{"formula": "rhodium (Rh)", "sg": "Fm-3m, cubic", "case": "defect pair of interstitial oxygen and off-center fluorine substituting for rhodium, supercell, N_sites = 108", "xc": "r2SCAN", "remark": "not checked against measurements; may include binding to the vacancy beside F; the interaction reaches far, so further shells and periodic images may matter; only an order of magnitude, with no vibrational entropy", "log10 of the equilibrium pairing constant (the pairs' concentration over the product of the lone atoms', all per host atom, in dilute solution at 100 °C)": 16.2, "log10 of the equilibrium pairing constant (the pairs' concentration over the product of the lone atoms', all per host atom, in dilute solution at 400 °C)": 8.9}
{"formula": "Mo", "sg": "Im-3m", "case": "F-N pair (F off-centre on a vacant Mo site and interstitial N), 108-site supercell", "xc": "PBEsol on rescaled r2SCAN geometries", "remark": "not checked against measurements; may include binding to the vacancy beside F; the interaction reaches far, so further shells and periodic images may matter; only an order of magnitude, with no vibrational entropy", "log10 of the equilibrium pairing constant (the pairs' concentration over the product of the lone atoms', all per host atom, in dilute solution at 100 °C)": 25.2, "log10 of the equilibrium pairing constant (the pairs' concentration over the product of the lone atoms', all per host atom, in dilute solution at 400 °C)": 13.7}
{"formula": "copper (Cu)", "sg": "Fm-3m, cubic", "case": "pair of substitutional Mn and Ru atoms on the Cu sublattice, supercell, N_sites = 108", "xc": "PBEsol on rescaled r2SCAN geometries", "remark": "not checked against measurements; only an order of magnitude, with no vibrational entropy", "log10 of the equilibrium pairing constant (the pairs' concentration over the product of the lone atoms', all per host atom, in dilute solution at 100 °C)": 4.9, "log10 of the equilibrium pairing constant (the pairs' concentration over the product of the lone atoms', all per host atom, in dilute solution at 400 °C)": 3.2}